First-principles data

Calculations on a substitutional magnesium impurity at the titanium site paired with a substitutional fluorine impurity at the oxygen site (Mg$_{Ti}$–F$_{O}$) in rutile TiO$_{2}$ (charge 0, spin 1/2, about C1 symmetry, nucleus: O with 3 Ti at 1.93 to 2.06 Å, 2.69 Å from the atom with the most spin, mean of 2 alike) with r2SCAN on HSE06 geometries (remark: this charge is never the stable one) yield a quadrupole coupling eQVzz/h of ¹⁷O of 1.48 MHz and a net spin on the atom (in its Voronoi cell) of 0.046 electrons.

Calculations on a substitutional zirconium impurity at the yttrium site paired with a substitutional aluminum impurity at the yttrium site (Zr$_{Y}$–Al$_{Y}$) in bixbyite Y$_{2}$O$_{3}$ (charge 0, spin 1/2, on the Y site with 6 O at a mean 2.28 Å and the Y site with 6 O at a mean 2.28 Å, about C1 symmetry, nucleus: O with 1 Al at 1.83 Å and 3 Y at 2.40 to 2.46 Å, 2.42 Å from the atom with the most spin) with r2SCAN on HSE06 geometries yield a quadrupole coupling eQVzz/h of ¹⁷O of -2.18 MHz and a net spin on the atom (in its Voronoi cell) of 0.045 electrons.

With PBEsol on HSE06 geometries, we obtain for a substitutional mercury impurity at the tin site (Hg$_{Sn}$) in cassiterite (SnO$_{2}$) (charge +1, spin 1/2, about C2h symmetry, nucleus: O with 1 Hg at 2.05 Å and 2 Sn at 2.09 to 2.13 Å, 2.65 Å from the atom with the most spin, mean of 2 alike) (remark: the sign means little, as η is near 1) a quadrupole coupling eQVzz/h of ¹⁷O of -9.82 MHz.

Calculations on a substitutional magnesium impurity at the gallium site paired with a substitutional indium impurity at the gallium site (Mg$_{Ga}$–In$_{Ga}$) in monoclinic Ga$_{2}$O$_{3}$ (charge +1, spin 1, on the Ga site with 6 O at a mean 2.00 Å and the Ga site with 6 O at a mean 2.00 Å, about C1 symmetry, nucleus: O with 2 Ga at 1.92 to 2.12 Å and 1 Mg at 2.15 Å, with the most spin) with r2SCAN on HSE06 geometries yield a quadrupole coupling eQVzz/h of ¹⁷O of -11.7 MHz and a net spin on the atom (in its Voronoi cell) of 0.763 electrons.

Calculations on interstitial oxygen paired with a substitutional silicon impurity at the aluminum site (O$_{i}$–Si$_{Al}$) in α-Al$_{2}$O$_{3}$ (charge 0, spin 1/2, about C1 symmetry, nucleus: O with 4 Al at 1.86 to 1.98 Å, 4.04 Å from the atom with the most spin) with r2SCAN on HSE06 geometries (remark: this charge is never the stable one) yield a quadrupole coupling eQVzz/h of ¹⁷O of 2.02 MHz and a net spin on the atom (in its Voronoi cell) of 0.032 electrons.

With r2SCAN on HSE06 geometries, we obtain for a substitutional zirconium impurity at the silicon site paired with a substitutional germanium impurity at the silicon site (Zr$_{Si}$–Ge$_{Si}$) in low quartz (SiO$_{2}$) (charge -1, spin 1/2, about C1 symmetry, nucleus: O with 1 Si at 1.59 Å and 1 Ge at 1.83 Å, 1.83 Å from the atom with the most spin) (remark: a lower, rearranged state exists) a quadrupole coupling eQVzz/h of ¹⁷O of -4.44 MHz and a net spin on the atom (in its Voronoi cell) of 0.133 electrons.

With r2SCAN on HSE06 geometries, we obtain for a substitutional yttrium impurity at the hafnium site paired with a substitutional carbon impurity at the oxygen site (Y$_{Hf}$–C$_{O}$) in baddeleyite-type HfO$_{2}$ (charge 0, spin 1/2, on the O site with 3 Hf at a mean 2.08 Å, about C1 symmetry, nucleus: O with 1 C at 1.47 Å and 3 Hf at 2.22 Å, 1.47 Å from the atom with the most spin) a quadrupole coupling eQVzz/h of ¹⁷O of -7.50 MHz and a net spin on the atom (in its Voronoi cell) of 0.069 electrons.

With PBEsol on HSE06 geometries, we obtain for Al on Hf's site next to Al on Zr's site in HfZrO4 in Pc (polar orthorhombic phase, Hf and Zr in alternate (001) planes, charge -1, spin 1/2, about C1 symmetry, nucleus: O with 2 Zr at 2.00 to 2.10 Å and 1 Hf at 2.03 Å, 2.83 Å from the atom with the most spin) (remark: this charge is never the stable one; the sign means little, as η is near 1) a quadrupole coupling eQVzz/h of ¹⁷O of -1.05 MHz.

Calculations on a substitutional titanium impurity at the zirconium site paired with a substitutional lanthanum impurity at the zirconium site (Ti$_{Zr}$–La$_{Zr}$) in monoclinic ZrO$_{2}$ (charge 0, spin 1/2, about C1 symmetry, nucleus: O with 1 O at 2.16 Å and 3 Zr at 2.16 to 2.20 Å, with the most spin) with r2SCAN on HSE06 geometries (remark: a lower, rearranged state exists) yield a quadrupole coupling eQVzz/h of ¹⁷O of -8.74 MHz and a net spin on the atom (in its Voronoi cell) of 0.587 electrons.

Calculations on a magnesium vacancy paired with a substitutional fluorine impurity at the oxygen site (V$_{Mg}$–F$_{O}$) in MgO (charge +1, spin 1, about Cs symmetry, nucleus: O with 6 Mg at 2.06 to 2.14 Å, 2.94 Å from the atom with the most spin, mean of 3 alike) with r2SCAN on HSE06 geometries (remark: HSE06, which gave the structure, may spread the hole too far) yield a quadrupole coupling eQVzz/h of ¹⁷O of -0.75 MHz and a net spin on the atom (in its Voronoi cell) of 0.036 electrons.

With PBEsol on HSE06 geometries, we obtain for an oxygen vacancy paired with a substitutional fluorine impurity at the oxygen site (V$_{O}$–F$_{O}$) in tetragonal HfSiO$_{4}$ in I4$_{1}$/amd (charge 0, spin 1/2, about Cs symmetry, nucleus: O with 1 Si at 1.63 Å and 2 Hf at 2.12 to 2.25 Å, 3.03 Å from the atom with the most spin, mean of 2 alike) (remark: this charge is never the stable one; the sign means little, as η is near 1) a quadrupole coupling eQVzz/h of ¹⁷O of -2.57 MHz.

With r2SCAN on HSE06 geometries, we obtain for N on O's site next to W on In's site in InGaZnO4 in P2/m (Ga and Zn ordered in rows, charge +1, spin 1/2, on the In site with 6 O at a mean 2.19 Å and the O site with 1 Ga and 3 In at a mean 2.15 Å, about Cs symmetry, nucleus: O with 1 Zn at 2.02 Å, 1 W at 2.05 Å and 2 In at 2.19 to 2.24 Å, 2.05 Å from the atom with the most spin, mean of 2 alike) (remark: sensitive to the k-mesh) a quadrupole coupling eQVzz/h of ¹⁷O of -1.34 MHz and a net spin on the atom (in its Voronoi cell) of 0.046 electrons.

With HSE, we obtain for a substitutional iron impurity at the lanthanum site (Fe$_{La}$) in hexagonal La$_{2}$O$_{3}$ in P$\bar{3}$m1 (charge +3, spin 2, about C1 symmetry, nucleus: O with 1 Fe at 1.73 Å and 3 La at 2.65 to 2.79 Å, 1.73 Å from the atom with the most spin) (remark: this charge is never the stable one; a lower, rearranged state exists; the sign means little, as η is near 1) a quadrupole coupling eQVzz/h of ¹⁷O of -2.14 MHz and a field-gradient asymmetry η of 0.91.

With r2SCAN on HSE06 geometries, we obtain for a substitutional tin impurity at the indium site paired with a substitutional carbon impurity at the oxygen site (Sn$_{In}$–C$_{O}$) in cubic In$_{2}$O$_{3}$ (charge 0, spin 1/2, on the In site with 6 O at a mean 2.18 Å, about C1 symmetry, nucleus: O with 4 In at 2.12 to 2.32 Å, 2.98 Å from the atom with the most spin) a quadrupole coupling eQVzz/h of ¹⁷O of 3.08 MHz and a net spin on the atom (in its Voronoi cell) of 0.047 electrons.

Calculations on Pd on Zn's site in wurtzite ZnO in P63mc (charge +1, spin 3/2, about C3v symmetry, nucleus: O with 3 Zn at 2.01 Å and 1 Pd at 2.06 Å, 2.06 Å from the atom with the most spin) with r2SCAN on HSE06 geometries yield a quadrupole coupling eQVzz/h of ¹⁷O of -3.10 MHz and a net spin on the atom (in its Voronoi cell) of 0.281 electrons.